DFT results

As measured, Pd (Fm-3m) has a bulk modulus of 182 GPa (293 K). PBEsol predicts that palladium (Pd) has a bulk elastic modulus of 205 GPa.
LAK gives AuO₂Y (P3m1) (constrained to the AuBiO₂ lattice) a D(E) averaged from about 0.2 eV below to about 0.2 eV above EF of 0.242 states/eV per atom and a Fermi velocity averaged over the Fermi surface of 2.077 10⁵ m/s.
PBEsol gives B₃Co₄ (C2/c) (uniaxial [100] strain of -0.5%) a net magnetic moment μ of 0.13 μB per atom.
rev-vdW-DF2 predicts that AlBNP (P3m1) has a D(E) averaged from about 0.2 eV below to about 0.2 eV above EF of 0.130 states/eV per atom.
PBE+D3(BJ) gives SnPtS4 (P3m1) a formation energy from the elements of -0.48 eV per atom.
PBEsol gives CdNiO₂ (P3m1) a net magnetic moment μ of 0.50 μB per atom.
PBE predicts that molybdenum (Mo) has a D(E) averaged from about 0.2 eV below to about 0.2 eV above EF of 0.626 states/eV per atom and a Fermi velocity averaged over the Fermi surface of 7.853 10⁵ m/s.
PBE gives Ag (Im-3m) (remark: doubtful) an energy relative to the face-centred cubic (fcc) structure of 24.43 meV atom⁻¹.